Task: estimate the RPBE-D3//r2SCAN+rVV10 result for bare m-HfO2(-111) with adsorbed C2H6 (coverage 0.76 per nm², intact).
Answer: adsorption energy E_ads (negative = exothermic) -0.33 eV

Task: estimate the RPBE//rev-vdW-DF2 result for Ni(Me-amd)2 adsorbed on Ni-terminated δ-Ni2Si(100) (axes b < a < c) (Me-amd: N,N'-dimethylacetamidinate) (remark: the same calculation in rev-vdW-DF2 missed its lab check).
Answer: E_ads (negative if bound) -1.92 eV and formation energy relative to Ni(s), CH4(g), NH3(g) and H2(g) 10.18 eV

Q: What does ωB97M-V//r2SCAN+rVV10 give for iPrOH adsorbed on dried amorphous SiO2, with strained, exposed Si and 1.4 free OH per nm² (coverage 0.69 per nm², intact) (remark: the same calculation in r2SCAN+rVV10 missed its lab check; one small patch, and a learned potential made the glass; the surface is metastable, as it has a lower form; at best metastable, as a reacted form is lower in r2SCAN+rVV10)?
A: The adsorption energy E_ads (negative = exothermic) is -1.49 eV.

Task: estimate the r2SCAN+rVV10 result for NH3 on clean Cu(110) (coverage 0.93 per nm², intact) (remark: this method missed its lab check).
Answer: adsorption energy E_ads (negative = exothermic) -1.02 eV

Q: What does HSE06-D3//r2SCAN+rVV10 give for adsorbed SnCl4 on amorphous Al2O3 at an OH coverage of 7.2 groups per nm² (coverage 0.90 per nm², intact) (remark: not checked against measurements; one small patch, and a learned potential made the glass; the surface is metastable, as it has a lower form)?
A: The adsorption energy E_ads (negative = exothermic) is -1.65 eV.

Task: estimate the RPBE-D3//r2SCAN+rVV10 result for Pt(MeCp)Me3 adsorbed on Si0.5Ge0.5(100), with OH on each dimer's Si and H on its Ge, on alternate sides of the row (coverage 0.82 per nm², intact) (remark: not checked against measurements; one random arrangement of the alloy).
Answer: adsorption energy E_ads (negative = exothermic) -0.76 eV

Task: estimate the RPBE-D3//r2SCAN+rVV10 result for H2 on the bare surface of amorphous InGaZnO4 (coverage 0.86 per nm², intact) (remark: not checked against measurements; one small patch, and a learned potential made the glass).
Answer: adsorption energy E_ads (negative = exothermic) -0.17 eV

Q: What does r2SCAN+rVV10 give for atomic Cl adsorbed on 4H-SiC(0001), with one OH on each top Si atom (coverage 1.02 per nm²) (remark: not checked against measurements; a self-trapped state could be lower; the gap nearly closes, so it's sensitive to the cell and method; an idealized termination)?
A: The adsorption energy E_ads (negative = exothermic) is -0.39 eV and the E(adsorbate/surface) − E(surface) − ½E(Cl2) is 0.92 eV.